DFT results

Ta6GeSb (space group Pm-3) by DFT (LDA) => average DOS within approximately ±0.2 eV of the Fermi level 0.906 states/eV per atom
PtRh3Al (space group Imm2) by DFT-HSE06 => average DOS within approximately ±0.2 eV of the Fermi level 0.461 states/eV per atom